crystal  case  method  remark  ΔE of reaction with adsorbates at infinite separation [eV]
cleavage reaction N₂H₄(a) → 2 NH₂(a) on the CH₂CHCH₂-covered Mo(110) facet (2.7 CH₂CHCH₂ per square nanometre)  1.12 nm² cell  rev-vdW-DF2  not checked against measurements  -3.02